At the r2SCAN level, AuGa<sub>4</sub>Y [Cmcm] shows an ω<sub>p</sub> of 4.72 eV, a root-mean-square Fermi velocity of 7.24 ×10⁵ m/s, an electrical resistivity times electron MFP of 17.2 ×10⁻¹⁶ Ω m², a minimum plasma frequency of 4.22 eV, a maximum plasma frequency of 4.95 eV and a ρλ product along the best axis of 16.0 ×10⁻¹⁶ Ω m².
According to r2SCAN, Cu<sub>2</sub>Zn [Cmcm] has an ω<sub>p</sub> of 8.76 eV, a root-mean-square Fermi velocity of 11.9 ×10⁵ m/s, an electrical resistivity times electron MFP of 7.80 ×10⁻¹⁶ Ω m², a minimum plasma frequency of 8.14 eV, a maximum plasma frequency of 9.77 eV and a ρλ product along the best axis of 6.23 ×10⁻¹⁶ Ω m².
At the r²SCAN+rVV10 level, RhTe<sub>5</sub> [Cmmm] shows an ω<sub>p</sub> of 5.39 eV, a root-mean-square Fermi velocity of 9.48 ×10⁵ m/s, an electrical resistivity times electron MFP of 17.8 ×10⁻¹⁶ Ω m², a minimum plasma frequency of 1.75 eV, a maximum plasma frequency of 9.00 eV and a ρλ product along the best axis of 6.85 ×10⁻¹⁶ Ω m².
According to r2SCAN, CaZn<sub>5</sub> [Pnma] has an ω<sub>p</sub> of 3.75 eV, a root-mean-square Fermi velocity of 5.05 ×10⁵ m/s, an electrical resistivity times electron MFP of 20.1 ×10⁻¹⁶ Ω m², a minimum plasma frequency of 3.06 eV, a maximum plasma frequency of 4.25 eV and a ρλ product along the best axis of 16.5 ×10⁻¹⁶ Ω m².
At the r2SCAN level, LuRhGe [Pnma] shows an ω<sub>p</sub> of 3.01 eV, a root-mean-square Fermi velocity of 4.31 ×10⁵ m/s, an electrical resistivity times electron MFP of 24.4 ×10⁻¹⁶ Ω m², a minimum plasma frequency of 2.49 eV, a maximum plasma frequency of 3.47 eV and a ρλ product along the best axis of 17.9 ×10⁻¹⁶ Ω m².
At the r2SCAN level, Y6Zn2Sb [Immm] shows an ω<sub>p</sub> of 1.48 eV, a root-mean-square Fermi velocity of 2.04 ×10⁵ m/s, an electrical resistivity times electron MFP of 49.4 ×10⁻¹⁶ Ω m², a minimum plasma frequency of 1.22 eV, a maximum plasma frequency of 1.72 eV and a ρλ product along the best axis of 41.8 ×10⁻¹⁶ Ω m².
At the r2SCAN level, Pd<sub>6</sub>SbZn<sub>5</sub> [Cmmm] shows an ω<sub>p</sub> of 5.18 eV, a root-mean-square Fermi velocity of 6.40 ×10⁵ m/s, an electrical resistivity times electron MFP of 13.5 ×10⁻¹⁶ Ω m², a minimum plasma frequency of 4.71 eV, a maximum plasma frequency of 5.96 eV and a ρλ product along the best axis of 11.1 ×10⁻¹⁶ Ω m².
According to r2SCAN, IrPd<sub>3</sub>Sn<sub>4</sub>Sr<sub>2</sub> [P-4m2] has an ω<sub>p</sub> of 4.46 eV, a root-mean-square Fermi velocity of 5.87 ×10⁵ m/s, an electrical resistivity times electron MFP of 15.3 ×10⁻¹⁶ Ω m², a minimum plasma frequency of 2.42 eV, a maximum plasma frequency of 5.19 eV and a ρλ product along the best axis of 11.3 ×10⁻¹⁶ Ω m².
At the r2SCAN level, IrNi<sub>3</sub>Si<sub>4</sub>Y<sub>2</sub> [P-4m2] shows an ω<sub>p</sub> of 4.54 eV, a root-mean-square Fermi velocity of 5.19 ×10⁵ m/s, an electrical resistivity times electron MFP of 13.1 ×10⁻¹⁶ Ω m², a minimum plasma frequency of 3.77 eV, a maximum plasma frequency of 4.87 eV and a ρλ product along the best axis of 11.3 ×10⁻¹⁶ Ω m².
According to r2SCAN, PbRe2O6 [R-3m] has an ω<sub>p</sub> of 2.91 eV, a root-mean-square Fermi velocity of 4.37 ×10⁵ m/s, an electrical resistivity times electron MFP of 29.0 ×10⁻¹⁶ Ω m², a minimum plasma frequency of 0.90 eV, a maximum plasma frequency of 4.88 eV and a ρλ product along the best axis of 11.2 ×10⁻¹⁶ Ω m².
At the r2SCAN level, Ir<sub>6</sub>MnRe [P4/mmm] shows an ω<sub>p</sub> of 5.11 eV, a root-mean-square Fermi velocity of 4.76 ×10⁵ m/s, an electrical resistivity times electron MFP of 9.75 ×10⁻¹⁶ Ω m², a minimum plasma frequency of 3.13 eV, a maximum plasma frequency of 5.86 eV and a ρλ product along the best axis of 7.38 ×10⁻¹⁶ Ω m².
At the r²SCAN+rVV10 level, CeK<sub>2</sub>PaSe<sub>4</sub> [P2/m] shows an ω<sub>p</sub> of 0.88 eV, a root-mean-square Fermi velocity of 1.74 ×10⁵ m/s, an electrical resistivity times electron MFP of 117 ×10⁻¹⁶ Ω m², a minimum plasma frequency of 0.76 eV, a maximum plasma frequency of 1.01 eV and a ρλ product along the best axis of 84.8 ×10⁻¹⁶ Ω m².
According to r2SCAN, MnRuV<sub>4</sub> [Cmmm] has an ω<sub>p</sub> of 3.82 eV, a root-mean-square Fermi velocity of 3.55 ×10⁵ m/s, an electrical resistivity times electron MFP of 13.0 ×10⁻¹⁶ Ω m², a minimum plasma frequency of 3.13 eV, a maximum plasma frequency of 4.15 eV and a ρλ product along the best axis of 11.1 ×10⁻¹⁶ Ω m².
At the r2SCAN level, In<sub>6</sub>La<sub>2</sub>RhSn<sub>2</sub> [P4/mmm] shows an ω<sub>p</sub> of 4.27 eV, a root-mean-square Fermi velocity of 6.43 ×10⁵ m/s, an electrical resistivity times electron MFP of 18.7 ×10⁻¹⁶ Ω m², a minimum plasma frequency of 3.28 eV, a maximum plasma frequency of 4.69 eV and a ρλ product along the best axis of 15.9 ×10⁻¹⁶ Ω m².
According to r2SCAN, Co<sub>6</sub>NiRh [P-6m2] has an ω<sub>p</sub> of 5.41 eV, a root-mean-square Fermi velocity of 3.77 ×10⁵ m/s, an electrical resistivity times electron MFP of 8.71 ×10⁻¹⁶ Ω m², a minimum plasma frequency of 5.23 eV, a maximum plasma frequency of 5.74 eV and a ρλ product along the best axis of 6.20 ×10⁻¹⁶ Ω m².
At the r2SCAN level, Mn2Pd3Zn [P2/m] shows an ω<sub>p</sub> of 2.78 eV, a root-mean-square Fermi velocity of 5.56 ×10⁵ m/s, an electrical resistivity times electron MFP of 36.9 ×10⁻¹⁶ Ω m², a minimum plasma frequency of 2.66 eV, a maximum plasma frequency of 3.01 eV and a ρλ product along the best axis of 30.3 ×10⁻¹⁶ Ω m².
According to r2SCAN, Cl<sub>2</sub>F<sub>8</sub>K [I422] has an ω<sub>p</sub> of 0.12 eV, a root-mean-square Fermi velocity of 0.08 ×10⁵ m/s, an electrical resistivity times electron MFP of 273 ×10⁻¹⁶ Ω m², a minimum plasma frequency of 0.11 eV, a maximum plasma frequency of 0.15 eV and a ρλ product along the best axis of 197 ×10⁻¹⁶ Ω m².
According to r2SCAN, AlLaPd<sub>4</sub>Sc<sub>2</sub> [R-3m] has an ω<sub>p</sub> of 2.78 eV, a root-mean-square Fermi velocity of 3.03 ×10⁵ m/s, an electrical resistivity times electron MFP of 21.4 ×10⁻¹⁶ Ω m², a minimum plasma frequency of 2.73 eV, a maximum plasma frequency of 2.87 eV and a ρλ product along the best axis of 20.7 ×10⁻¹⁶ Ω m².
According to r2SCAN, AgCaNi [Imma] has an ω<sub>p</sub> of 3.76 eV, a root-mean-square Fermi velocity of 4.83 ×10⁵ m/s, an electrical resistivity times electron MFP of 17.7 ×10⁻¹⁶ Ω m², a minimum plasma frequency of 3.67 eV, a maximum plasma frequency of 3.82 eV and a ρλ product along the best axis of 16.9 ×10⁻¹⁶ Ω m².
At the r2SCAN level, Ag<sub>2</sub>Al<sub>4</sub>La<sub>3</sub> [C2/m] shows an ω<sub>p</sub> of 2.41 eV, a root-mean-square Fermi velocity of 3.03 ×10⁵ m/s, an electrical resistivity times electron MFP of 27.4 ×10⁻¹⁶ Ω m², a minimum plasma frequency of 2.20 eV, a maximum plasma frequency of 2.54 eV and a ρλ product along the best axis of 24.1 ×10⁻¹⁶ Ω m².
At the r2SCAN level, Cd<sub>2</sub>Li<sub>4</sub>PdRh [P-4m2] shows an ω<sub>p</sub> of 5.05 eV, a root-mean-square Fermi velocity of 6.61 ×10⁵ m/s, an electrical resistivity times electron MFP of 14.5 ×10⁻¹⁶ Ω m², a minimum plasma frequency of 4.97 eV, a maximum plasma frequency of 5.20 eV and a ρλ product along the best axis of 13.9 ×10⁻¹⁶ Ω m².
According to r2SCAN, AlCa<sub>2</sub>Zn<sub>3</sub> [Fmmm] has an ω<sub>p</sub> of 4.94 eV, a root-mean-square Fermi velocity of 6.22 ×10⁵ m/s, an electrical resistivity times electron MFP of 13.8 ×10⁻¹⁶ Ω m², a minimum plasma frequency of 4.53 eV, a maximum plasma frequency of 5.49 eV and a ρλ product along the best axis of 12.2 ×10⁻¹⁶ Ω m².
At the r2SCAN level, B<sub>4</sub>Mo<sub>2</sub>Nb [Immm] shows an ω<sub>p</sub> of 5.86 eV, a root-mean-square Fermi velocity of 6.17 ×10⁵ m/s, an electrical resistivity times electron MFP of 9.50 ×10⁻¹⁶ Ω m², a minimum plasma frequency of 5.40 eV, a maximum plasma frequency of 6.10 eV and a ρλ product along the best axis of 8.79 ×10⁻¹⁶ Ω m².
At the r2SCAN level, CN<sub>4</sub>Ti<sub>8</sub> [R-3m] shows an ω<sub>p</sub> of 3.27 eV, a root-mean-square Fermi velocity of 3.04 ×10⁵ m/s, an electrical resistivity times electron MFP of 14.5 ×10⁻¹⁶ Ω m², a minimum plasma frequency of 2.85 eV, a maximum plasma frequency of 3.46 eV and a ρλ product along the best axis of 13.4 ×10⁻¹⁶ Ω m².